Calculated properties

r2SCAN shifted to the HSE06 gap gives Li8As2Po (space group #71) a calculated excess of the optical onset over the energy gap of 0.87 eV, a direct absorption onset at α = 10 μm⁻¹ of 3.19 eV, an α_direct at λ = 589 nm of 0.0060 per μm and a photovoltaic efficiency limit of a 0.5 μm film from direct optical transitions of 7.6 %. r2SCAN predicts that half-Heusler LiZnSb has a calculated direct band gap deformation potential ∂E_g,dir/∂ln V of -5.50 eV and a bulk modulus (K) of 47.4 GPa. r2SCAN gives NiRu4Ir4 (space group I4/mmm) a distance between nearest ruthenium atoms of 2.59 angstrom, a distance between nearest iridium atoms of 2.66 angstrom and a Ni–Ir nearest-neighbor distance of 2.68 angstrom. r2SCAN predicts that Nb4Ge2C (space group Pbam) has an electric field gradient (EFG) V_zz at germanium nuclei of -10.1 ×10²¹ V/m², a quadrupole asymmetry parameter for germanium of 0.08, a Ge quadrupolar coupling constant C_Q (absolute value) of 47.7 MHz, a highest ν_NQR(Ge) of 7.94 MHz, an electric field gradient (EFG) V_zz at carbon nuclei of -0.38 ×10²¹ V/m² and a quadrupole asymmetry parameter for carbon of 0.16. r2SCAN predicts that SrRh2Sb2 (space group #12) has a bulk resistivity times mean free path along the axis where the product is largest of 26.9 ×10⁻¹⁶ Ω m². r2SCAN predicts that ZrNbGe (space group #139) has a volume of 18.6 Å³ per atom. r2SCAN+U predicts that Ni2Co3Te3O16 (space group #8) has an absolute value of the spin moment μ_S at the Ni site (SOC included) of 1.67 μB and a net spin magnetic moment including spin–orbit interaction of 5.00 μB per formula unit. r2SCAN gives Ir2CuZn (space group #12) an average QTAIM atomic volume of Ir of 16.4 Å3, an average QTAIM atomic volume of Cu of 10.7 Å3 and an average QTAIM atomic volume of Zn of 10.4 Å3. r2SCAN+rVV10 gives La2SbTe (space group #123) an ε_2^inter(0.5 eV) of 4.0, an ε_2^inter(0.75 eV) of 2.2, an ε_2^inter(1 eV) of 0.92, an ε_2^inter(1.25 eV) of 1.6, an ε_2^inter(1.5 eV) of 2.9 and an ε_2^inter(2 eV) of 6.0. r2SCAN+rVV10 gives NbSe2S (space group #11) an ε_1 at 633 nm of 3.7 and an imaginary part of the dielectric function at 633 nm of 6.1. r2SCAN+rVV10 gives BaSrPdIn (space group #160) a Pd–In nearest-neighbor distance of 2.72 angstrom, a Sr–In nearest-neighbor distance of 3.35 angstrom and a Ba–Pd nearest-neighbor distance of 3.47 angstrom. r2SCAN+rVV10 gives KTlAs2 (space group Pm) a distance between nearest arsenic atoms of 2.49 angstrom, a Tl–As nearest-neighbor distance of 2.91 angstrom and a K–As nearest-neighbor distance of 3.34 angstrom. r2SCAN predicts that W2As3 (space group C2/m) has a spectral position of the reflectivity minimum of 420 nm and a R_min at the reflectivity dip of 43 %. r2SCAN+U gives HgPuV2O8 (space group #12) a net magnetization of 0.33 μ_B/atom. r2SCAN+U predicts that BiWO4 (space group #63) (remark: metallic, and in good metals electrons carry most of the heat) has a Pugh's ratio B/G of 2.12, a longitudinal elastic wave velocity (v_l) of 4.95 km/s, a shear wave velocity of 2.67 km/s, an average sound velocity of 2.98 km/s, a θ_Debye of 370 K and a κ_ph,min of 1.0 W/m·K. r2SCAN gives Nb3VRu4 (space group #123) an average imaginary part of the interband relative permittivity (800–2500 nm) of 46.